Within r2SCAN, orthorhombic CuS in Cmcm is found to have a net moment of 0.00 μB per atom. the La2Te4O11(001) surface in C2/c was studied in r2SCAN (remark: with the H2O split), where its adsorption energy of H2O on a metal or metalloid ion equals -0.60 eV. CdZn4Te4S in I-4 was studied in r2SCAN, where its volume equals 27.6 Å³ per atom. Within r2SCAN, HfZrC in C2/m is found to have a bulk modulus of 130 GPa. Nb15MoB16 in Cmm2 was studied in r2SCAN, where its bulk modulus equals 276 GPa. V3AlC2 in P6_3/mmc was studied in r2SCAN, where its elongation of the equilibrium shape equals 1.17, its flatness of the equilibrium shape equals 1, its share of the equilibrium shape on its main form of face equals 41 %, its mean surface energy of the equilibrium shape equals 2.39 J/m², its formation energy of a 5 nm particle equals -0.399 eV per atom and its sphericity of the equilibrium shape equals 0.92. Within r2SCAN, of the electrons alone, at long wavelengths, Ba2HfTiO6 in Fm-3m is found to have a refractive index of 2.244 and a birefringence of 0.000. Within G0W0 with spin-orbit coupling, CdIn4P4S in R3m is found to have a calculated band gap of 1.32 eV. cobalt(II) titanate in R-3 was studied in r2SCAN, where its calculated band gap equals 1.31 eV. Experimentally, it has a band gap of 2.2 eV. the Ti5SiSb2(100) surface in I4/mcm was studied in r2SCAN, where its adsorption energy of H by r2SCAN equals -1.27 eV, its adsorption energy of N by r2SCAN equals -2.81 eV and its adsorption energy of H less that of N by r2SCAN equals 1.532 eV. Within r2SCAN+U, Mn13Ga4Ge2Sb2O28 in C2/m is found to have an energy of a vacancy of O in a face of 4.26 eV. wurtzite-derived Zn3WN4 was studied in LDA, where its volume equals 11.7 Å³ per atom.